Calculated properties

- strontium hafnium oxide (space group Imma): r2SCAN (remark: without LO-TO splitting) top optical phonon 823 cm⁻¹
- Pt$_{2}$CoNi (space group C2/m): r2SCAN (remark: without LO-TO splitting) top optical phonon 244 cm⁻¹
- ordered AlP$_{0.8}$As$_{0.2}$ (space group Imm2), at 4 GPa: r2SCAN volume 20 Å³ per atom
- InAl$_{3}$P$_{2}$As$_{2}$ (space group R3m), at 2 GPa: PBEsol static permittivity 12
- InGa2AlSb2As2 (space group Amm2): PBEsol volume 27 Å³ per atom
- Mg$_{2}$RuSn (space group P6$_{3}$/mmc), using the Mg$_{2}$RuGa cell parameters: HSE12s computed band gap 0.0 eV
- In$_{4}$Al$_{3}$P$_{6}$As (space group R3m): PET-OMAD-S (machine-learned potential) energy of formation -0.3 eV per atom
- Sr$_{3}$Ca$_{3}$Ga$_{4}$As$_{8}$ (space group C2): r2SCAN volume 26 Å³ per atom
- Mg$_{6}$ZnSe$_{3}$Te$_{4}$ (space group R3m): PBEsol shear modulus (Hill average) 13.92 GPa, Young's modulus (Hill average) 37.59 GPa, elastic constant C11 64.93 GPa, elastic constant C12 31.79 GPa, elastic constant C13 28.12 GPa
- MnNi$_{3}$S$_{4}$ (space group P$\bar{4}$3m): optB88-vdW energy of formation -0.6 eV per atom
- B4PAs2Sb (space group Pmm2), +0.5% biaxial strain in the (100) plane: r2SCAN (remark: without LO-TO splitting) top optical phonon 726 cm⁻¹
- RhSn (space group P6$_{3}$/mmc): PBEsol (remark: doubtful) Drude plasma energy (along c) 4.133 eV, resistivity times mean free path, ρλ (along c) 22.79 10⁻¹⁶ Ω m²
- RbNaBe$_{2}$P$_{2}$ (space group P4mm): optB88-vdW energy of formation -0.5 eV per atom
- BaSr2H3O3Br3 (space group R3): r2SCAN mean electron mass 0.36 electron masses
- La$_{2}$Y$_{3}$Ta$_{2}$O$_{12}$ (space group C2/m): r2SCAN volume 14 Å³ per atom
- GaAl$_{3}$P$_{2}$As$_{2}$ (space group Pmm2), at 6 GPa: r2SCAN50 computed smallest direct gap 4.071 eV
- LaSn2Ge2 (space group P-3m1), on the lattice of LaGa2Ge2: BEEF-vdW density of states within about 0.2 eV of the Fermi level 0.618 states/eV per atom
- MoSnS$_{2}$Se$_{2}$ (space group Pm): rev-vdW-DF2 density of states within about 0.2 eV of the Fermi level 0.329 states/eV per atom, shear modulus (Hill average) 21.49 GPa, Young's modulus (Hill average) 53.13 GPa, Poisson's ratio (Hill average) 0.236
- BaMgAsBr (space group P4/nmm), -1% biaxial strain in the (110) plane: PET-OMAD-S (machine-learned potential) (remark: without LO-TO splitting) top optical phonon 270 cm⁻¹
- ScZrRuCo (space group F-43m): PBEsol energy of formation -0.5 eV per atom
- La2ZrTaGe2 (space group #71): BEEF-vdW energy of formation -0.5 eV per atom
- MgCdZnSe$_{3}$ (space group Imm2): rev-vdW-DF2 mean electron mass 0.11 electron masses
- Ni2Ge (space group P63/mmc), +0.5% biaxial strain in the (11-20) plane: r2SCAN lowest optical phonon at the zone centre (negative if imaginary) 96.69 cm⁻¹
- SrMgZn2Ge2 (space group P-3m1), -1.6% biaxial strain in the (0001) plane: r2SCAN volume 20 Å³ per atom
- Ga$_{2}$AlN$_{3}$ (space group P6$_{3}$mc): PET-OMat-S (machine-learned potential) volume 11 Å³ per atom
- Mg$_{2}$HgSSe$_{2}$ (space group P3m1): PBEsol elastic constant C13 35.51 GPa, elastic constant C33 79.37 GPa, elastic constant C44 12.71 GPa, Poisson's ratio (Hill average) 0.366, longitudinal speed of sound in a polycrystal 3.880 km/s, transverse speed of sound in a polycrystal 1.786 km/s
- CdZn$_{4}$Se$_{2}$Te$_{3}$ (space group R3m): PET-OMat-S (machine-learned potential) lowest optical phonon at the zone centre (negative if imaginary) 25.72 cm⁻¹
- BaS2O6 (space group R3): SevenNet-0+D3(BJ) (machine-learned potential) volume 19 Å³ per atom
- B2CS (space group I-42d): r2SCAN energy of formation -0.3 eV per atom
- Y$_{2}$Pd$_{2}$Ge (space group Immm): HSE06 density of states within about 0.2 eV of the Fermi level 0.410 states/eV per atom
- TlIn$_{3}$F$_{4}$ (space group I4mm): HSE06 (remark: doubtful: it includes the strain energy of another functional's geometry) energy of mixing from TlF and InF in the P4/nmm structure -6.545 meV/atom
- W$_{2}$GaC (space group P6$_{3}$/mmc): MACE-MPA-0 (machine-learned potential) (remark: without LO-TO splitting) top optical phonon 385 cm⁻¹